r2SCAN+rVV10 gives Al2Si8C9O (space group P3m1) a bulk modulus of 210 GPa.

r2SCAN+rVV10 predicts that Nb3N2 (space group P6322, No. 182) has a bulk modulus of 289 GPa.